Calculations on polar o-Hf0.5Zr0.5O2 with 3.12% of the cations replaced by Sr and 1.56% of the O sites left vacant as compensation ((001) film, equibiaxial strain -2%, one SQS realization, cell contents Zr16Hf15SrO63) with r²SCAN+rVV10 yield an average bond length l_av of Sr of 2.425 Å.